r2SCAN+D3(BJ) run on Bi2Li2SO3 (Imm2) finished: volume = 18.7 Å³/atom
PET-OMat-S (machine-learned potential) run on AlCoNb2S2 (Pm) finished: shear modulus (Hill average) = 69.34 GPa, Young's modulus (Hill average) = 179.2 GPa
SevenNet-l3i5 (machine-learned potential) run on Zr6CP5 (C2/m) finished: shear modulus (Hill average) = 55.26 GPa, Young's modulus (Hill average) = 145.8 GPa
GGA-PBEsol run on Chevrel phase CaMo6S8 (remark: doubtful) finished: density of states within about 0.4 eV of the Fermi level = 0.455 states/eV per atom
GGA-PBE run on delafossite PdCoO2 (R-3m), -3% uniaxial strain along [1-100] finished: mean Fermi velocity = 4.454 10⁵ m/s, energy relative to the unstrained cell = 7.473 meV/atom, uniaxial stress, positive in tension = -7.574 GPa
GGA-PBEsol run on InCo2Sb (C2/m), -3% (100) biaxial strain finished: density of states within about 0.2 eV of the Fermi level = 0.866 states/eV per atom, energy relative to the unstrained cell = 23.10 meV/atom, mean in-plane stress, positive in tension = -7.637 GPa
GGA-PBEsol run on zincblende MnN, -1% (110) biaxial strain finished: lowest optical phonon at the zone centre (negative if imaginary) = 512.1 cm⁻¹
GGA-PBE run on NiPdGe2 (Pmn2_1), +3.6% (001) biaxial strain, out-of-plane dimension fixed finished: theoretical band gap = 0.00 eV
GGA-PBEsol run on GeSi3C4 (R3m), external pressure of 15 GPa finished: volume = 10.1 Å³/atom
revPBE run on PtPd2Co (Cm) finished: density of states within about 0.2 eV of the Fermi level = 1.109 states/eV per atom, mean Fermi velocity = 2.912 10⁵ m/s, spin polarisation near the Fermi level = -58.72 %, largest spin moment on one atom = 2.116 μB
PET-MAD-S 1.6+D3(BJ) (machine-learned potential) run on GaAl2InSc4N8 (P2/m), +2% strain along the [010] axis, no transverse cell relaxation finished: energy relative to the unstrained cell = 5.454 meV/atom, uniaxial stress, positive in tension = 8.342 GPa
optB86b-vdW run on BiHgCdCl (P3m1), external pressure of 0.5 GPa finished: density of states within about 0.2 eV of the Fermi level = 0.271 states/eV per atom